Relaxed structures from a DFT study of S on C's site at the Si core of the Frank partial of vacancy type in SiC (P63mc)

They can include metastable forms and reference structures, such as a clean host or a free molecule. Learned potentials proposed many of the starting structures, and made any amorphous part.

The defect in the perfect supercell (C383SSi384), relaxed in r2SCAN:
768
Lattice="15.992 -20.1532 0 15.992 20.1532 0 0 0 12.3107" pbc="T T T"
S 15.989 -18.264 -0.001
C 17.793 -15.711 0.001
Si 15.991 -15.114 0
C 10.658 -13.224 0
C 15.992 -13.227 0
C 21.326 -13.225 0
Si 14.212 -12.588 0
Si 19.552 -12.589 0
C 8.883 -10.7 0
C 14.215 -10.697 0
C 19.547 -10.697 0
Si 10.659 -10.073 0
Si 15.992 -10.072 0
Si 21.325 -10.075 0
C 10.661 -8.186 0
C 15.992 -8.185 0
C 21.323 -8.187 0
Si 7.108 -7.559 0
Si 12.438 -7.556 0
Si 17.769 -7.555 0
Si 23.1 -7.557 0
C 7.109 -5.664 0
C 12.438 -5.662 0
C 17.769 -5.661 0
C 23.099 -5.663 0
Si 5.333 -5.044 0
Si 10.662 -5.039 0
Si 15.992 -5.037 0
Si 21.322 -5.039 0
Si 26.651 -5.043 0
C 5.333 -3.154 0
C 10.662 -3.151 0
C 21.322 -3.151 0
C 26.651 -3.154 0
C 15.992 -3.15 0
Si 3.559 -2.526 0
Si 8.886 -2.52 0
Si 14.215 -2.519 0
Si 19.545 -2.519 0
Si 24.874 -2.518 0
C 30.186 -0.66 0
C 3.558 -0.627 0
C 8.887 -0.625 0
C 14.216 -0.625 0
C 19.544 -0.625 0
C 24.875 -0.624 0
Si 5.343 -0.003 0
Si 10.664 -0.001 0
Si 15.992 -0.001 0
Si 21.32 -0.001 0
Si 26.654 0.002 0
C 5.35 1.884 0
C 10.666 1.887 0
C 15.992 1.887 0
C 21.319 1.887 0
C 26.639 1.891 0
Si 7.124 2.514 0
Si 12.441 2.518 0
Si 17.767 2.518 0
Si 23.095 2.518 0
Si 28.41 2.514 0
Si 2.094 2.618 0
C 7.113 4.411 0
C 12.44 4.412 0
C 17.768 4.412 0
C 23.096 4.413 0
C 28.427 4.415 0
Si 5.339 5.04 0
Si 10.664 5.036 0
Si 15.992 5.035 0
Si 21.319 5.036 0
Si 26.644 5.039 0
C 10.662 6.925 0
C 15.992 6.924 0
C 21.321 6.925 0
Si 8.886 7.557 0
Si 14.215 7.554 0
Si 19.544 7.555 0
Si 24.872 7.558 0
C 14.215 9.448 0
C 19.545 9.449 0
C 8.885 9.451 0
Si 10.662 10.073 0
Si 15.992 10.07 0
Si 21.322 10.073 0
C 10.661 11.962 0
C 15.992 11.959 0
C 21.323 11.961 0
Si 12.437 12.589 0
Si 17.77 12.587 0
C 12.437 14.485 0
C 17.771 14.482 0
Si 15.992 15.092 0
C 15.992 16.989 0
Si 14.194 17.591 0
Si 15.994 19.849 -0.001
Si 13.301 -15.093 1.544
C 13.32 -13.214 1.539
C 18.661 -13.215 1.542
Si 11.541 -12.587 1.539
Si 16.883 -12.587 1.541
C 11.547 -10.696 1.539
C 16.881 -10.697 1.538
C 22.212 -10.7 1.539
Si 7.994 -10.077 1.539
Si 13.325 -10.073 1.539
Si 18.659 -10.073 1.539
C 7.996 -8.189 1.539
C 13.326 -8.186 1.539
C 18.658 -8.186 1.539
C 23.988 -8.189 1.539
Si 9.772 -7.556 1.539
Si 15.103 -7.554 1.539
Si 20.435 -7.556 1.539
Si 25.765 -7.56 1.539
C 9.774 -5.663 1.539
C 15.103 -5.661 1.539
C 20.434 -5.662 1.539
C 25.764 -5.665 1.539
Si 7.997 -5.04 1.539
Si 13.327 -5.038 1.539
Si 18.657 -5.038 1.539
Si 23.987 -5.039 1.539
C 2.674 -3.164 1.54
C 7.998 -3.152 1.539
C 13.327 -3.15 1.539
C 18.657 -3.15 1.539
C 23.987 -3.151 1.539
C 29.313 -3.163 1.545
Si 6.222 -2.521 1.54
Si 11.551 -2.519 1.539
Si 16.88 -2.519 1.539
Si 22.21 -2.519 1.539
Si 27.534 -2.524 1.541
C 6.223 -0.627 1.54
C 11.552 -0.625 1.539
C 16.88 -0.625 1.538
C 22.208 -0.625 1.538
C 27.535 -0.63 1.542
Si 2.678 -0.009 1.547
Si 8 -0.001 1.539
Si 13.328 -0.001 1.539
Si 18.656 -0.001 1.538
Si 23.984 -0.001 1.539
Si 29.304 -0.01 1.542
C 8.006 1.888 1.542
C 13.329 1.887 1.539
C 18.655 1.887 1.538
C 23.98 1.887 1.539
C 29.273 1.878 1.549
Si 4.478 2.523 1.546
Si 9.78 2.518 1.54
Si 15.105 2.517 1.539
Si 20.431 2.518 1.538
Si 25.753 2.521 1.54
C 4.452 4.418 1.544
C 9.777 4.413 1.539
C 15.104 4.412 1.539
C 20.432 4.412 1.539
C 25.759 4.416 1.54
Si 8.001 5.037 1.539
Si 13.328 5.035 1.539
Si 18.656 5.035 1.539
Si 23.982 5.037 1.539
C 7.998 6.926 1.539
C 13.327 6.924 1.539
C 18.656 6.924 1.539
C 23.985 6.926 1.539
Si 6.223 7.56 1.54
Si 11.551 7.555 1.539
Si 16.88 7.554 1.539
Si 22.208 7.556 1.539
C 11.55 9.45 1.539
C 16.88 9.448 1.539
C 22.21 9.45 1.539
Si 7.997 10.076 1.539
Si 13.326 10.071 1.539
Si 18.657 10.071 1.539
C 13.326 11.96 1.539
C 18.658 11.96 1.539
Si 15.103 12.587 1.54
Si 20.436 12.59 1.539
C 15.102 14.481 1.541
C 20.438 14.484 1.539
Si 13.323 15.101 1.543
Si 18.663 15.101 1.54
C 15.09 -15.707 1.559
Si 18.674 -15.094 1.556
C 0.902 -0.661 1.557
C 2.703 1.88 1.566
Si 16.892 17.591 1.556
Si 14.936 -17.529 1.822
C 16.005 -18.275 3.114
Si 17.78 -17.64 3.09
C 17.769 -15.739 3.078
Si 15.998 -15.092 3.098
C 10.657 -13.222 3.078
C 15.994 -13.213 3.081
C 21.326 -13.222 3.079
Si 14.212 -12.588 3.081
Si 19.551 -12.587 3.082
C 8.882 -10.7 3.078
C 14.215 -10.696 3.078
C 19.548 -10.696 3.079
Si 10.659 -10.075 3.078
Si 15.993 -10.072 3.078
Si 21.325 -10.074 3.078
C 10.661 -8.187 3.078
C 15.992 -8.185 3.077
C 21.323 -8.187 3.078
Si 7.108 -7.559 3.078
Si 12.438 -7.556 3.078
Si 17.769 -7.555 3.078
Si 23.1 -7.557 3.078
C 7.109 -5.665 3.078
C 12.438 -5.662 3.078
C 17.769 -5.662 3.078
C 23.099 -5.663 3.078
Si 5.333 -5.044 3.079
Si 10.662 -5.038 3.078
Si 15.992 -5.037 3.078
Si 21.322 -5.038 3.078
Si 26.651 -5.044 3.079
C 5.334 -3.155 3.079
C 10.663 -3.151 3.078
C 21.322 -3.15 3.077
C 26.65 -3.155 3.079
C 15.992 -3.15 3.078
Si 3.561 -2.525 3.082
Si 8.887 -2.519 3.078
Si 14.216 -2.519 3.078
Si 19.545 -2.519 3.078
Si 24.873 -2.52 3.078
C 3.562 -0.63 3.08
C 8.888 -0.625 3.078
C 14.216 -0.625 3.077
C 19.544 -0.625 3.077
C 24.872 -0.626 3.078
C 30.208 -0.626 3.077
Si 0.006 -0.01 3.089
Si 5.34 -0.003 3.08
Si 10.664 -0.001 3.078
Si 15.992 -0.001 3.077
Si 21.32 -0.001 3.077
Si 26.646 -0.001 3.081
C 5.349 1.887 3.086
C 10.667 1.887 3.078
C 15.992 1.887 3.077
C 21.317 1.887 3.077
C 26.634 1.888 3.084
Si 7.123 2.518 3.083
Si 12.442 2.517 3.078
Si 17.767 2.518 3.077
Si 23.092 2.517 3.078
Si 28.408 2.523 3.098
C 7.114 4.414 3.079
C 12.44 4.412 3.078
C 17.768 4.412 3.078
C 23.095 4.413 3.078
C 28.418 4.419 3.081
Si 5.341 5.042 3.083
Si 10.664 5.036 3.078
Si 15.992 5.035 3.078
Si 21.319 5.036 3.078
Si 26.641 5.043 3.081
C 10.663 6.925 3.078
C 15.992 6.924 3.078
C 21.321 6.925 3.078
Si 8.887 7.556 3.078
Si 14.215 7.554 3.078
Si 19.544 7.555 3.078
Si 24.872 7.56 3.078
C 14.215 9.449 3.078
C 19.546 9.449 3.078
C 8.885 9.451 3.078
Si 10.662 10.073 3.078
Si 15.992 10.071 3.078
Si 21.322 10.073 3.078
C 10.661 11.961 3.078
C 15.992 11.959 3.078
C 21.323 11.962 3.078
Si 12.437 12.589 3.079
Si 17.769 12.589 3.078
C 12.436 14.483 3.08
C 17.769 14.484 3.078
Si 15.99 15.1 3.082
C 15.989 16.989 3.085
Si 14.213 17.628 3.08
Si 15.09 -17.628 4.633
C 15.102 -15.733 4.622
Si 13.32 -15.113 4.62
Si 18.663 -15.113 4.62
C 13.325 -13.224 4.617
C 18.659 -13.223 4.617
Si 11.546 -12.593 4.617
Si 16.885 -12.584 4.62
C 11.549 -10.699 4.616
C 16.883 -10.694 4.617
C 22.213 -10.699 4.617
Si 7.994 -10.077 4.617
Si 13.325 -10.073 4.617
Si 18.659 -10.071 4.617
C 7.996 -8.189 4.617
C 13.326 -8.186 4.616
C 18.658 -8.185 4.617
C 23.988 -8.189 4.616
Si 9.772 -7.557 4.617
Si 15.103 -7.554 4.616
Si 20.435 -7.555 4.617
Si 25.765 -7.56 4.617
C 9.773 -5.663 4.617
C 15.104 -5.661 4.616
C 20.434 -5.662 4.616
C 25.763 -5.665 4.617
Si 7.997 -5.04 4.617
Si 13.327 -5.038 4.617
Si 18.657 -5.038 4.616
Si 23.987 -5.039 4.617
C 2.667 -3.154 4.617
C 7.998 -3.152 4.617
C 13.328 -3.15 4.616
C 18.657 -3.15 4.616
C 23.986 -3.151 4.617
C 29.317 -3.154 4.617
Si 6.222 -2.521 4.617
Si 11.551 -2.519 4.616
Si 16.88 -2.519 4.616
Si 22.209 -2.519 4.617
Si 27.539 -2.521 4.617
C 0.89 -0.632 4.62
C 6.224 -0.627 4.618
C 11.552 -0.625 4.616
C 16.88 -0.625 4.616
C 22.207 -0.626 4.617
C 27.538 -0.627 4.616
Si 2.666 0.002 4.613
Si 8.001 -0.001 4.618
Si 13.328 -0.001 4.616
Si 18.656 -0.001 4.616
Si 23.983 -0.001 4.616
Si 29.312 -0.001 4.624
C 2.674 1.891 4.622
C 8.007 1.887 4.619
C 13.33 1.887 4.616
C 18.654 1.887 4.616
C 23.976 1.887 4.617
C 29.309 1.884 4.623
Si 4.45 2.52 4.622
Si 9.78 2.518 4.617
Si 15.105 2.517 4.616
Si 20.43 2.518 4.616
Si 25.748 2.52 4.621
C 4.446 4.416 4.617
C 9.777 4.413 4.617
C 15.104 4.412 4.617
C 20.431 4.412 4.616
C 25.757 4.415 4.618
Si 8.002 5.037 4.618
Si 13.328 5.035 4.617
Si 18.655 5.035 4.616
Si 23.981 5.037 4.617
C 7.999 6.926 4.617
C 13.327 6.924 4.616
C 18.656 6.924 4.616
C 23.985 6.926 4.617
Si 6.223 7.56 4.618
Si 11.551 7.555 4.616
Si 16.88 7.554 4.616
Si 22.208 7.556 4.617
C 11.55 9.45 4.616
C 16.88 9.448 4.616
C 22.21 9.451 4.617
Si 7.997 10.076 4.617
Si 13.327 10.071 4.617
Si 18.657 10.072 4.616
C 13.326 11.96 4.617
C 18.658 11.96 4.617
Si 15.102 12.588 4.617
Si 20.434 12.592 4.617
C 15.101 14.482 4.618
C 20.435 14.487 4.617
Si 13.325 15.109 4.617
Si 18.659 15.109 4.617
Si 16.882 17.627 4.622
C 15.993 -18.265 6.155
Si 17.775 -17.631 6.156
C 17.769 -15.735 6.156
Si 15.994 -15.105 6.156
C 10.659 -13.226 6.155
C 15.994 -13.216 6.155
C 21.326 -13.225 6.155
Si 14.214 -12.59 6.155
Si 19.55 -12.592 6.155
C 8.884 -10.701 6.155
C 14.215 -10.697 6.155
C 19.547 -10.698 6.155
Si 10.66 -10.075 6.155
Si 15.992 -10.071 6.155
Si 21.325 -10.075 6.155
C 10.661 -8.188 6.155
C 15.992 -8.185 6.155
C 21.323 -8.187 6.155
Si 7.107 -7.559 6.155
Si 12.438 -7.556 6.155
Si 17.769 -7.554 6.155
Si 23.1 -7.557 6.155
C 7.108 -5.664 6.155
C 12.439 -5.662 6.155
C 17.769 -5.661 6.155
C 23.099 -5.663 6.155
Si 5.331 -5.041 6.155
Si 10.662 -5.039 6.155
Si 15.992 -5.037 6.155
Si 21.322 -5.038 6.155
Si 26.652 -5.041 6.155
C 5.332 -3.153 6.155
C 10.663 -3.151 6.155
C 21.321 -3.151 6.155
C 26.651 -3.152 6.155
C 15.992 -3.15 6.155
Si 3.557 -2.519 6.155
Si 8.887 -2.52 6.155
Si 14.216 -2.519 6.155
Si 19.545 -2.519 6.155
Si 24.874 -2.519 6.155
C 3.556 -0.624 6.155
C 8.889 -0.626 6.155
C 14.216 -0.625 6.155
C 19.543 -0.625 6.155
C 24.873 -0.625 6.155
C 30.21 -0.629 6.155
Si 0 -0.003 6.155
Si 5.335 -0.001 6.155
Si 10.665 -0.001 6.155
Si 15.992 -0.001 6.155
Si 21.319 -0.001 6.155
Si 26.651 0.001 6.155
C 5.34 1.887 6.155
C 10.668 1.887 6.155
C 15.992 1.887 6.155
C 21.315 1.887 6.155
C 26.638 1.89 6.155
Si 7.116 2.516 6.155
Si 12.443 2.518 6.155
Si 17.767 2.518 6.155
Si 23.091 2.518 6.155
Si 28.415 2.508 6.155
C 7.112 4.412 6.155
C 12.441 4.412 6.155
C 17.768 4.412 6.155
C 23.093 4.413 6.155
C 28.424 4.409 6.156
Si 5.336 5.039 6.155
Si 10.665 5.036 6.155
Si 15.992 5.035 6.155
Si 21.318 5.036 6.155
Si 26.647 5.037 6.155
C 10.663 6.925 6.155
C 15.992 6.924 6.155
C 21.32 6.925 6.155
Si 8.887 7.557 6.155
Si 14.215 7.554 6.155
Si 19.544 7.555 6.155
Si 24.873 7.557 6.155
C 14.215 9.448 6.155
C 19.545 9.45 6.155
C 8.886 9.452 6.155
Si 10.662 10.074 6.155
Si 15.992 10.071 6.155
Si 21.322 10.074 6.155
C 10.661 11.962 6.155
C 15.992 11.959 6.155
C 21.323 11.962 6.155
Si 12.438 12.591 6.155
Si 17.769 12.59 6.155
C 12.437 14.487 6.155
C 17.769 14.485 6.155
Si 15.991 15.105 6.155
C 15.991 16.993 6.155
Si 14.216 17.63 6.155
Si 15.089 -17.628 7.678
C 15.102 -15.733 7.689
Si 13.32 -15.113 7.691
Si 18.662 -15.113 7.691
C 13.324 -13.224 7.693
C 18.659 -13.223 7.694
Si 11.546 -12.593 7.693
Si 16.885 -12.584 7.691
C 11.549 -10.699 7.694
C 16.882 -10.694 7.693
C 22.213 -10.699 7.693
Si 7.994 -10.077 7.693
Si 13.325 -10.073 7.693
Si 18.659 -10.071 7.693
C 7.996 -8.189 7.694
C 13.326 -8.186 7.694
C 18.658 -8.185 7.694
C 23.988 -8.189 7.694
Si 9.772 -7.557 7.694
Si 15.103 -7.554 7.694
Si 20.435 -7.555 7.694
Si 25.765 -7.56 7.694
C 9.774 -5.663 7.694
C 15.104 -5.661 7.694
C 20.434 -5.662 7.694
C 25.764 -5.665 7.694
Si 7.997 -5.04 7.694
Si 13.327 -5.038 7.694
Si 18.657 -5.037 7.694
Si 23.987 -5.04 7.694
C 2.667 -3.154 7.693
C 7.998 -3.152 7.694
C 13.328 -3.15 7.694
C 18.657 -3.15 7.694
C 23.986 -3.151 7.694
C 29.317 -3.154 7.693
Si 6.222 -2.521 7.693
Si 11.551 -2.519 7.694
Si 16.88 -2.519 7.694
Si 22.209 -2.519 7.694
Si 27.539 -2.521 7.694
C 0.89 -0.632 7.69
C 6.224 -0.627 7.693
C 11.552 -0.625 7.694
C 16.88 -0.625 7.694
C 22.207 -0.626 7.693
C 27.538 -0.627 7.694
Si 2.666 0.002 7.697
Si 8.001 -0.001 7.692
Si 13.328 -0.001 7.694
Si 18.656 -0.001 7.694
Si 23.983 -0.001 7.694
Si 29.312 -0.001 7.686
C 2.674 1.89 7.689
C 8.007 1.887 7.692
C 13.33 1.887 7.694
C 18.654 1.887 7.694
C 23.976 1.887 7.692
C 29.309 1.884 7.686
Si 4.45 2.52 7.689
Si 9.78 2.518 7.693
Si 15.105 2.517 7.694
Si 20.43 2.517 7.694
Si 25.748 2.52 7.689
C 4.446 4.416 7.694
C 9.777 4.413 7.694
C 15.104 4.412 7.694
C 20.431 4.412 7.694
C 25.757 4.415 7.693
Si 8.002 5.037 7.693
Si 13.328 5.035 7.694
Si 18.655 5.035 7.694
Si 23.981 5.037 7.693
C 7.999 6.926 7.694
C 13.327 6.924 7.694
C 18.656 6.924 7.694
C 23.985 6.926 7.694
Si 6.223 7.56 7.693
Si 11.551 7.555 7.694
Si 16.88 7.554 7.694
Si 22.208 7.556 7.694
C 11.55 9.45 7.694
C 16.88 9.448 7.694
C 22.21 9.451 7.694
Si 7.998 10.076 7.694
Si 13.327 10.071 7.694
Si 18.657 10.072 7.694
C 13.326 11.96 7.693
C 18.658 11.96 7.694
Si 15.102 12.588 7.693
Si 20.434 12.592 7.694
C 15.101 14.482 7.693
C 20.435 14.487 7.694
Si 13.325 15.109 7.693
Si 18.659 15.109 7.693
Si 16.882 17.627 7.689
C 16.005 -18.275 9.196
Si 17.78 -17.64 9.221
C 17.769 -15.739 9.234
Si 15.998 -15.092 9.213
C 10.657 -13.222 9.232
C 15.994 -13.213 9.229
C 21.326 -13.222 9.232
Si 14.212 -12.588 9.23
Si 19.551 -12.587 9.228
C 8.882 -10.7 9.232
C 14.215 -10.696 9.232
C 19.548 -10.696 9.232
Si 10.659 -10.075 9.232
Si 15.993 -10.072 9.232
Si 21.325 -10.074 9.232
C 10.661 -8.187 9.233
C 15.992 -8.185 9.233
C 21.323 -8.187 9.233
Si 7.108 -7.559 9.233
Si 12.438 -7.556 9.233
Si 17.769 -7.555 9.233
Si 23.1 -7.557 9.233
C 7.109 -5.665 9.233
C 12.438 -5.662 9.233
C 17.769 -5.662 9.233
C 23.099 -5.663 9.233
Si 5.333 -5.044 9.232
Si 10.662 -5.038 9.233
Si 15.992 -5.037 9.233
Si 21.322 -5.038 9.233
Si 26.651 -5.044 9.232
C 5.334 -3.156 9.232
C 10.663 -3.151 9.233
C 21.322 -3.15 9.233
C 26.65 -3.155 9.231
C 15.992 -3.15 9.233
Si 3.561 -2.525 9.229
Si 8.887 -2.519 9.233
Si 14.216 -2.519 9.233
Si 19.545 -2.519 9.233
Si 24.873 -2.52 9.232
C 3.562 -0.63 9.23
C 8.888 -0.625 9.232
C 14.216 -0.625 9.233
C 19.544 -0.625 9.233
C 24.872 -0.626 9.232
C 30.208 -0.626 9.232
Si 0.006 -0.01 9.221
Si 5.34 -0.003 9.23
Si 10.664 -0.001 9.232
Si 15.992 -0.001 9.233
Si 21.32 -0.001 9.233
Si 26.646 -0.001 9.229
C 5.349 1.887 9.225
C 10.667 1.887 9.232
C 15.992 1.887 9.233
C 21.317 1.887 9.233
C 26.634 1.888 9.226
Si 7.123 2.518 9.228
Si 12.442 2.517 9.233
Si 17.767 2.518 9.233
Si 23.093 2.517 9.232
Si 28.408 2.523 9.212
C 7.114 4.414 9.232
C 12.44 4.412 9.233
C 17.768 4.412 9.233
C 23.095 4.413 9.233
C 28.418 4.419 9.23
Si 5.341 5.042 9.228
Si 10.664 5.036 9.233
Si 15.992 5.035 9.233
Si 21.319 5.036 9.233
Si 26.641 5.043 9.23
C 10.663 6.925 9.233
C 15.992 6.924 9.233
C 21.321 6.925 9.233
Si 8.887 7.556 9.233
Si 14.215 7.554 9.233
Si 19.544 7.555 9.233
Si 24.872 7.56 9.232
C 14.215 9.449 9.233
C 19.546 9.449 9.232
C 8.885 9.451 9.233
Si 10.662 10.073 9.233
Si 15.992 10.071 9.233
Si 21.322 10.073 9.232
C 10.661 11.961 9.233
C 15.992 11.959 9.232
C 21.323 11.962 9.232
Si 12.437 12.589 9.232
Si 17.769 12.589 9.232
C 12.436 14.483 9.231
C 17.769 14.484 9.232
Si 15.99 15.1 9.229
C 15.989 16.989 9.226
Si 14.213 17.628 9.23
Si 14.935 -17.529 10.487
C 2.702 1.88 10.745
C 15.09 -15.708 10.752
Si 13.301 -15.093 10.767
Si 18.675 -15.094 10.755
C 13.32 -13.214 10.771
C 18.661 -13.215 10.768
Si 11.541 -12.587 10.771
Si 16.883 -12.587 10.77
C 11.547 -10.696 10.772
C 16.881 -10.697 10.772
C 22.212 -10.7 10.771
Si 7.994 -10.077 10.771
Si 13.325 -10.073 10.771
Si 18.659 -10.073 10.771
C 7.996 -8.189 10.772
C 13.326 -8.186 10.772
C 18.658 -8.186 10.772
C 23.988 -8.189 10.772
Si 9.772 -7.556 10.771
Si 15.103 -7.555 10.772
Si 20.435 -7.556 10.772
Si 25.765 -7.56 10.772
C 9.773 -5.663 10.772
C 15.103 -5.661 10.772
C 20.434 -5.662 10.772
C 25.764 -5.665 10.772
Si 7.997 -5.04 10.772
Si 13.327 -5.038 10.772
Si 18.657 -5.038 10.772
Si 23.987 -5.039 10.772
C 2.674 -3.164 10.77
C 7.998 -3.152 10.772
C 13.327 -3.15 10.772
C 18.657 -3.15 10.772
C 23.987 -3.151 10.772
C 29.313 -3.163 10.766
Si 6.222 -2.521 10.771
Si 11.551 -2.519 10.772
Si 16.88 -2.519 10.772
Si 22.209 -2.519 10.772
Si 27.534 -2.524 10.769
C 0.902 -0.661 10.753
C 6.223 -0.627 10.77
C 11.552 -0.625 10.772
C 16.88 -0.625 10.772
C 22.208 -0.625 10.772
C 27.535 -0.63 10.768
Si 2.677 -0.01 10.763
Si 8 -0.001 10.772
Si 13.328 -0.001 10.772
Si 18.656 -0.001 10.772
Si 23.984 -0.001 10.771
Si 29.304 -0.01 10.767
C 8.006 1.888 10.769
C 13.329 1.887 10.772
C 18.655 1.887 10.772
C 23.98 1.887 10.771
C 29.273 1.878 10.76
Si 4.478 2.523 10.765
Si 9.78 2.518 10.771
Si 15.104 2.517 10.772
Si 20.431 2.518 10.772
Si 25.753 2.521 10.77
C 4.452 4.418 10.767
C 9.777 4.413 10.772
C 15.104 4.412 10.772
C 20.432 4.412 10.772
C 25.759 4.416 10.771
Si 8.001 5.037 10.772
Si 13.328 5.035 10.772
Si 18.656 5.035 10.772
Si 23.982 5.037 10.772
C 7.998 6.926 10.772
C 13.327 6.924 10.772
C 18.656 6.924 10.772
C 23.985 6.927 10.771
Si 6.223 7.56 10.771
Si 11.551 7.555 10.772
Si 16.88 7.554 10.772
Si 22.208 7.556 10.772
C 11.55 9.45 10.771
C 16.88 9.448 10.772
C 22.21 9.45 10.771
Si 7.997 10.076 10.772
Si 13.326 10.071 10.772
Si 18.657 10.071 10.771
C 13.326 11.96 10.771
C 18.658 11.96 10.771
Si 15.103 12.586 10.771
Si 20.436 12.59 10.772
C 15.102 14.481 10.771
C 20.438 14.484 10.772
Si 13.323 15.101 10.768
Si 18.663 15.101 10.771
Si 16.892 17.591 10.754
